hexagonal ordered Sc5Ge1.5Si1.5 [P-62m, hexagonal]; r2SCAN meta-GGA; 3p-projected electron count per Si site in the occupied bands: 3.4; occupied Si 3p band center relative to the Fermi level: -2.41 eV
Ag2Te2S [C2/m]; r2SCAN+rVV10; DOS at EF with SOC: 0.39 per eV per atom
monoclinic Ga2S3 (digallium trisulfide) [C2/m, monoclinic]; r2SCAN+rVV10; in-plane electron effective mass: 0.26 m_0; electron density-of-states effective mass: 0.30 m_0; effective conduction band density of states (300 K): 4.2e+18 per cm³; energy separation between the two lowest conduction bands: 0.39 eV; mh*: 1.2 m_0; intralayer hole effective mass: 0.86 m_0
monoclinic Cu4FeNi3 [C2/m, monoclinic]; r2SCAN meta-GGA; resistivity × MFP, worst axis: 14.1 ×10⁻¹⁶ Ω m²
tetragonal PdPt4Ru [P4/mmm, tetragonal]; r2SCAN meta-GGA; second-order elastic constant C11: 422 GPa; second-order elastic constant C12: 171 GPa; second-order elastic constant C13: 213 GPa; second-order elastic constant C33: 351 GPa; second-order elastic constant C44: 96.5 GPa; second-order elastic constant C66: 83.2 GPa
triclinic C11H12ClFN2O2 [P-1, triclinic]; r2SCAN+rVV10; effective hole mass 12° away from the [1−10] direction: 3.0 m_0; effective hole mass 17° away from the [10−1] direction: 15 m_0
orthorhombic Ca2S4Sn [Cmmm, orthorhombic]; r2SCAN meta-GGA; non-SOC r2SCAN band gap: 1.48 eV [measured: Ca2S4Sn (orthorhombic): band gap = 2.32 eV]
monoclinic NiPt2 [Pm, monoclinic]; r2SCAN meta-GGA; DOS at EF with SOC: 1.03 per eV per atom; E_coh with spin-orbit coupling: 5.02 eV/atom
monoclinic NbO6PuRb [C2, monoclinic]; r2SCAN+U; total magnetic moment per atom: 0.22 Bohr magnetons per atom
trigonal Br6CaNaTm [P-31c, trigonal]; r2SCAN+rVV10 (remark: 4f levels left out); calculated energy band gap: 4.72 eV
monoclinic B4Mn3O12Tl [C2, monoclinic]; HSE06 hybrid DFT; calculated Eg (direct): 2.34 eV; calculated electronic band gap Eg with SOC included: 1.96 eV
W2MoSe4S2 [P3m1]; r2SCAN+rVV10; formation energy relative to the convex hull: 41 meV/atom; cohesive energy per atom: 5.14 eV/atom; crystallographic density Dx: 7.64 g/cc; formation energy E_f calculated with spin–orbit coupling (SOC): -0.704 eV/atom